We ran HSE on tetragonal Sn2PdSrSi [I4mm] and found that its density of states within about 0.2 eV of the Fermi level is 0.230 states/eV per atom, its shear modulus (Hill average) is 32.11 GPa, its Young's modulus (Hill average) is 83.90 GPa, its elastic constant C11 is 103.3 GPa, its elastic constant C12 is 53.64 GPa and its elastic constant C13 is 56.97 GPa.